Computed values

LiFeI4 (space group P2/m, #10), spins ferromagnetic
functional: HSE03
calculated band gap: 0.7 eV

Hg2SnSiP4 (space group Ama2, #40)
functional: PET-MAD-S 1.6+D3(BJ) (machine-learned potential)
bulk modulus: 71 GPa